{"compound": "orthorhombic Sb2S3", "system": "native Sb interstitial, in the growth environment that most promotes this defect", "method": "r2SCAN+rVV10 with HSE06 band edges", "E_f(q = +3, E_F = E_VBM) [eV]": -1.14, "E_f(q = +2, E_F = E_VBM) [eV]": -0.05, "E_f(q = +1, E_F = E_VBM) [eV]": 0.67, "E_f(q = 0, E_F = E_VBM) [eV]": 2.16, "E_f(q = -1, E_F = E_VBM) [eV]": 3.28}
{"compound": "Nb4CuSi", "space_group": "P4/mcc", "system": "(001) surface, ending in 4 Nb over CuSi and, on the other side, ending in CuSi over 4 Nb", "method": "DFT-r2SCAN", "mean specific surface energy [J/m^2]": 2.57, "mean tensile surface stress τ (in-plane average) [N/m]": 2.5}
{"compound": "Bi3SBr7", "space_group": "P3m1, no. 156", "method": "DFT-HSE06", "calculated energy band gap of an isolated layer [eV]": 3.02}
{"compound": "barium strontium oxide Ba2SrO3", "space_group": "Immm, no. 71", "system": "Ba vacancy", "method": "r2SCAN with HSE06 band edges", "PL FWHM (300 K, electron capture, initial charge -1) [eV]": 0.53}
{"compound": "RuAl0.767Si0.233", "space_group": "Pm-3m, no. 221", "system": "random solid solution", "method": "DFT-r2SCAN", "ΔE_f [eV atom⁻¹]": -0.7}
{"compound": "Ti2CF2 MXene", "method": "r2SCAN+rVV10", "calculated band gap E_g [eV]": 0.0}
{"compound": "sodium rhodium zirconium oxide NaRhZrO4", "space_group": "Imma, no. 74", "system": "N on the O site, site multiplicity 8, Wyckoff letter h, frac. coords 0 0.05 0.25", "method": "r2SCAN with HSE06 band edges", "unpaired electron count at charge +1": 0.00, "unpaired electron count at charge 0": 1, "unpaired electron count at charge -1": 0.00}
{"compound": "CeYC2Cl2", "space_group": "Cm, no. 8", "method": "r2SCAN+rVV10", "spontaneous magnetization [T]": 0.084, "Fermi-level spin polarization [%]": 21}